DFT results

We ran RPBE on r2SCAN geometries on substitutional Ag on the Ru site in amorphous Ru$_{50}$Zr$_{50}$ (mean over sites) (remark: not checked against measurements; a learned potential made the glass; sites were chosen for an easy hop of the host's atom) and found that its binding energy to a neighbouring Ru vacancy (positive if they attract) is 0.03 eV and its barrier to hop into a neighbouring Ru vacancy is 0.64 eV.